| compound | symmetry | system | method | result |
|---|---|---|---|---|
| PrWN3 | R3c | - | r2SCAN | enthalpy of formation -1.14 eV atom⁻¹ |
| Li₇Ba₆Cu₃MgGe₄Si₂S₂₄ | P2 | - | r2SCAN | net magnetization 0.00 μ_B/atom |
| PdAsS | P213 | - | r2SCAN | net magnetization 0.00 μ_B/atom |
| Ti₄Tl₂C₃ | P3̄m1 | - | r2SCAN | enthalpy of formation -0.67 eV atom⁻¹ |
| PbHfO₄ | P2/c | (120) face | r2SCAN | surface energy per unit area 1.25 J/m² |
| BaMg₃CrO₄(PO₄)₂ | P3̄ | - | r2SCAN+rVV10 | net magnetization 0.00 μ_B/atom |
| La₃Sc₂Al₂BO₁₂ | I4₁/acd | - | HSE06 | calculated min. direct gap 4.28 eV; density 5.17 g/cc |
| Li₂HgSnTe₄ | I4̄2m | - | r2SCAN+rVV10 | net magnetization 0.00 μ_B/atom |